First-principles data

r²SCAN run on La3CuSiS7 in P6_3 finished: mean energy of the longitudinal polar phonons = 32 meV
r²SCAN run on Ba2Mg3H10 in C2/m finished: mean energy of the longitudinal polar phonons = 102 meV
r²SCAN run on Sr2Mg2P3 in C2/m finished: mean energy of the longitudinal polar phonons = 34 meV
r²SCAN run on Ba2Ti4O9F2 in C2/m finished: mean energy of the longitudinal polar phonons = 79 meV
r2SCAN+rVV10 and r2SCAN run on SrLaPSe in R3m finished: mean energy of the longitudinal polar phonons = 31 meV
r2SCAN+rVV10 and r2SCAN run on SiAsS in P-1 finished: mean energy of the longitudinal polar phonons = 55 meV
r²SCAN run on Cu3TeS3F in R3m finished: mean energy of the longitudinal polar phonons = 20 meV
r2SCAN+rVV10 and r2SCAN run on ordered Cd0.5Zn0.5Se in P-4m2 finished: mean energy of the longitudinal polar phonons = 28 meV
r2SCAN+rVV10 and r2SCAN run on MgSb in Pbca finished: mean energy of the longitudinal polar phonons = 22 meV
r²SCAN run on PrEr3S6 in P2_1/m finished: mean energy of the longitudinal polar phonons = 37 meV
r²SCAN run on YIn3S6 in P2_1/m finished: mean energy of the longitudinal polar phonons = 33 meV
r2SCAN+rVV10 and r2SCAN run on Mg3BiSb in P3m1 finished: mean energy of the longitudinal polar phonons = 25 meV
r²SCAN run on La2AgInS5 in Cmc21 finished: mean energy of the longitudinal polar phonons = 30 meV
r²SCAN run on SrCaZnAsP in Cmc2_1 finished: mean energy of the longitudinal polar phonons = 30 meV
r²SCAN run on sodium octafluoroprotactinate(V) (Na3PaF8) in I4/mmm finished: mean energy of the longitudinal polar phonons = 51 meV
r²SCAN run on ScInO3 in R-3 finished: mean energy of the longitudinal polar phonons = 78 meV
r²SCAN run on strontium pyrotantalate (Sr2Ta2O7) in Fd-3m finished: mean energy of the longitudinal polar phonons = 73 meV
r²SCAN run on α-ZnP2 in P43212 finished: mean energy of the longitudinal polar phonons = 33 meV
r2SCAN+rVV10 and r2SCAN run on lead chloride iodide (PbICl) in Pnma finished: mean energy of the longitudinal polar phonons = 17 meV
r²SCAN run on DyCuOSe in P4/nmm finished: mean energy of the longitudinal polar phonons = 34 meV
r²SCAN run on CuPtRhS4 in Imma finished: mean energy of the longitudinal polar phonons = 39 meV
r²SCAN run on Sr3InRhO6 in R-3c finished: mean energy of the longitudinal polar phonons = 51 meV
r²SCAN run on half-Heusler HfRhAs finished: mean energy of the longitudinal polar phonons = 29 meV
r²SCAN run on calcium hafnate (CaHfO3) in Imma finished: mean energy of the longitudinal polar phonons = 64 meV